r2SCAN run on BaNb2O6 in No. 160 finished: heat of formation = -3.04 eV atom⁻¹
r²SCAN+U run on Ni4MnO5 in No. 166 finished: calculated electronic band gap = 2.86 eV